Simulation summary

1. monoclinic BaMgBi2Sb2 [#8]: PBE average distance from the Mg site to its 10 nearest neighbors 3.405 Å
2. Ca6AuMg [C2/m]: PBE average distance from the Mg site to its 10 nearest neighbors 3.591 Å
3. monoclinic magnesium dicarbide (MgC2) [#15]: PBEsol average distance from the Mg site to its 10 nearest neighbors 2.551 Å